{"formula": "Ru2Al3", "sg": "I4/mmm", "case": "(101) surface plane, 9.0 Å thick", "xc": "BLYP", "density of states N(E) averaged over approximately EF ± 0.2 eV [states/eV per atom]": 0.430}
{"formula": "Zr2GaN", "sg": "R3m", "case": "(11-20) surface plane, 6.4 Å thick", "xc": "HSE06", "density of states N(E) averaged over approximately EF ± 0.2 eV [states/eV per atom]": 0.541}
{"formula": "YPt3As", "sg": "I4mm", "case": "(100) surface plane, 6.0 Å thick", "xc": "MS-B86bl", "density of states N(E) averaged over approximately EF ± 0.2 eV [states/eV per atom]": 0.500}
{"formula": "Hf2CuGe2", "sg": "C2/m", "case": "(010) surface plane, 7.6 Å thick", "xc": "SG4", "density of states N(E) averaged over approximately EF ± 0.2 eV [states/eV per atom]": 0.738}
{"formula": "BaSrCu2Si2", "case": "(11-20) slab, around 8 Å in thickness", "xc": "AM05", "density of states N(E) averaged over approximately EF ± 0.2 eV [states/eV per atom]": 0.830}
{"formula": "W4Ir5Zn", "sg": "P4/mmm", "case": "(101) surface, 11.0 Å film", "xc": "PBEsol", "density of states N(E) averaged over approximately EF ± 0.2 eV [states/eV per atom]": 0.738}
{"formula": "MgScNi", "sg": "P-62m", "case": "(10-10) surface plane, 18.2 Å thick", "xc": "PBEsol", "density of states N(E) averaged over approximately EF ± 0.2 eV [states/eV per atom]": 0.821}
{"formula": "Sc3TeSe", "sg": "P21/m", "case": "(010) surface, 3.9 Å film", "xc": "TASK", "density of states N(E) averaged over approximately EF ± 0.2 eV [states/eV per atom]": 0.678}
{"formula": "In2AlSb3", "sg": "Pmmn", "case": "(010) surface plane, 11.7 Å thick", "xc": "r2SCAN", "remark": "doubtful", "density of states N(E) averaged over approximately EF ± 0.2 eV [states/eV per atom]": 0.314}
{"formula": "WPt2Ni", "sg": "I4/mmm", "xc": "LDA", "density of states N(E) averaged over approximately EF ± 0.2 eV [states/eV per atom]": 0.704, "Fermi velocity averaged over the Fermi surface [10⁵ m/s]": 3.421}
{"formula": "SrCuBi", "sg": "R3m", "xc": "r2SCAN", "density of states N(E) averaged over approximately EF ± 0.2 eV [states/eV per atom]": 0.133}
{"formula": "Ca3Mg2Al", "sg": "P4/mmm", "xc": "LDA", "density of states N(E) averaged over approximately EF ± 0.2 eV [states/eV per atom]": 0.724}
{"formula": "NbNiGe", "sg": "Pnma", "case": "(010) surface plane, 5.6 Å thick", "xc": "HSE06", "density of states N(E) averaged over approximately EF ± 0.2 eV [states/eV per atom]": 0.518}
{"formula": "HfTi2C", "sg": "Cmmm", "case": "(100) surface, 9.2 Å film", "xc": "mBEEF", "density of states N(E) averaged over approximately EF ± 0.2 eV [states/eV per atom]": 0.981}
{"formula": "Ag3CuAl2", "sg": "P4mm", "case": "(110) surface plane, 4.3 Å thick", "xc": "GAM", "remark": "doubtful", "density of states N(E) averaged over approximately EF ± 0.2 eV [states/eV per atom]": 0.392}
{"formula": "BaInTeO6", "sg": "P312", "xc": "r2SCAN", "density of states N(E) averaged over approximately EF ± 0.2 eV [states/eV per atom]": 1.053}